When Pu2BaLiN4 [Cmcm, #63] is calculated with r²SCAN, the DOS(E_F) (with SOC) is 0.34 per eV per atom.